DFT results

Crystal, Symmetry, Case, Functional, Minimum F-Si distance [Å], Minimum F-Ir distance [Å], Distance from F to the nearest occupied ideal Si lattice site [Å], Distance from F to the nearest Ir vacancy [Å]
IrSi, Pnma, "F bound to the Ir vacancy, F next to 1 Si and 1 Ir", DFT-r2SCAN, 1.74, 2.14, 1.17, 1.3